crystal  case  method  remark  vertical emission energy for radiative capture of an electron by the defect in charge state +1 [eV]  vertical absorption energy for exciting an electron from the defect at charge 0 to the conduction band [eV]  E_em for hole capture at q = 0 (vertical, if radiative) [eV]  E_abs for hole photoemission to the valence band from q = +1 (vertical) [eV]
4H-SiC  ruthenium-on-silicon substitution, at a hexagonal (h) Si lattice site, total spin moment 1 μB in the +1 charge state and 0 μB in the 0 charge state  DD-r2SCAN  such values missed their lab check  2.38  2.87  0.64  1.12